Computed values

Crystal; Space group; System; Functional; Result
BaSnO2; P21/c; -; HSE06; theoretical E_gap 2.25 eV
monoclinic Ba2O6SrTe; C2/m; -; r²SCAN; "density 6.12 g/cc; E_compound − E_competing phases -45 meV per atom; atomisation energy per atom 5.08 eV/atom"
monoclinic Ba3Fe2O6; P2_1/c; -; r²SCAN+U; "largest atomic magnetic moment 3.66 μ_B; saturation magnetization 0.00 T; magnetic energy difference ΔE = E_other − EFM (lowest-energy other order) -129 meV per magnetic atom"
monoclinic WO3; P21/c; -; Boltzmann equation in r²SCAN; "proportion of κL due to wave-like phonon tunnelling at 300 K (Boltzmann equation, r2SCAN) 11.24 %; lattice thermal conductivity anisotropy ratio κ_max/κ_min at 300 K (BTE, r2SCAN) 1.89; lowest directional κL at 300 K (r2SCAN) 5.30 W/mK; average frequency-normalised phonon linewidth at 300 K (Boltzmann transport, r2SCAN) 1.84 %; lattice thermal conductivity (κxx + κyy + κzz)/3 at 300 K (r2SCAN, BTE) 7.07 W/mK"
monoclinic NaS2Si; P2/m; -; r²SCAN+rVV10; "density 2.24 g/cc; E_compound − E_competing phases 46 meV per atom; atomisation energy per atom 4.03 eV/atom"
triclinic Ag17Cu23; P1; -; r²SCAN; "elastic shear modulus 30 GPa; elastic modulus 83 GPa"
tetragonal BeCd4In2Te8; I-4m2; temperature: 300; Boltzmann equation in r²SCAN+rVV10; "lattice thermal conductivity (κxx + κyy + κzz)/3 at 300 K (r2SCAN, BTE) 2.78 W/mK; lattice contribution to the thermal conductivity along the least conducting axis at 300 K, calculated by solving the BTE with the r²SCAN functional 2.66 W/mK; lattice thermal conductivity anisotropy ratio κ_max/κ_min at 300 K (BTE, r2SCAN) 1.13; average frequency-normalised phonon linewidth at 300 K (Boltzmann transport, r2SCAN) 1.75 %; proportion of κL due to wave-like phonon tunnelling at 300 K (Boltzmann equation, r2SCAN) 3.12 %"
rhombohedral ordered Cd0.8Zn0.2Se; R3m; -; r²SCAN+rVV10; "κL along a at 300 K (BTE, r2SCAN) 4.10 W/mK; κph(300 K) parallel to b from the Peierls–Boltzmann equation at the r²SCAN level 4.10 W/mK; lattice thermal conductivity along [001] at 300 K obtained by solving the BTE with r2SCAN force constants 3.70 W/mK; phonon MFP at 50% of cumulative κL at 300 K from the Boltzmann transport equation with r2SCAN 87.7 nm; isotopically pure average lattice thermal conductivity at 300 K (r2SCAN, BTE) 4.03 W/mK; four-phonon scattering fraction for heat-carrying modes at 300 K from the Boltzmann transport equation with r2SCAN 32.8 %"
monoclinic CuHgMn2O6; C2/m; -; r²SCAN+U; "Debye average elastic wave velocity (vm) 2.37 km s⁻¹; highest acoustic velocity v_max over all propagation directions 6.82 km s⁻¹; lowest elastic wave velocity along any direction 1.30 km s⁻¹; polycrystalline acoustic impedance 22.8 MRayl; Cahill minimum thermal conductivity κ_min at 300 K 0.80 W/mK"
monoclinic PbSc2Te4; P2/m; -; Boltzmann equation in the hybrid HSE06; "coherence fraction κC/κL at 300 K (HSE06, BTE) 8.40 %; max-to-min anisotropy ratio of the phonon thermal conductivity at 300 K from HSE06 BTE calculations 1.93; smallest principal value of the HSE06 BTE lattice thermal conductivity tensor at 300 K 0.84 W/mK; HSE06 average phonon linewidth-to-frequency ratio at 300 K 3.4 %; HSE06-BTE ⟨κl⟩ at 300 K 1.26 W/mK"
monoclinic CuKTe3Zr; P2_1/m; temperature: 300; Boltzmann equation in the hybrid HSE06; "HSE06-BTE ⟨κl⟩ at 300 K 0.97 W/mK; smallest principal value of the HSE06 BTE lattice thermal conductivity tensor at 300 K 0.35 W/mK; max-to-min anisotropy ratio of the phonon thermal conductivity at 300 K from HSE06 BTE calculations 4.94; HSE06-BTE average phonon linewidth normalized by frequency at 300 K 3.82 %; coherence fraction κC/κL at 300 K (HSE06, BTE) 14.73 %"
orthorhombic Ba3LiO21Ta3Ti5; Cmc2_1; -; LDA; atomic volume 12.1 A^3/atom